Calculations on a Rh interstitial in m-HfO₂ (charge state 0, total spin 1/2, approximate point group C1) with r2SCAN on HSE06 geometries (remark: this charge is never the stable one) yield a net spin on all the Hf atoms of -0.02 electrons, a net spin on all the O atoms of 0.25 electrons and a net spin on all the Rh atoms of 0.77 electrons.